compound  space group  system  theory  d$_{min}$(F-Mo) [angstrom]  off-centre shift of fluorine relative to its lattice site [angstrom]
Mo  Im-3m  W-F pair (W on Mo's site and F off-centre on a vacant Mo site), 108-site supercell, 4.17 Å apart, on lattice sites 3.15 Å apart, sharing no host neighbours, F beside 5 Mo  r2SCAN meta-GGA  2.18  1.05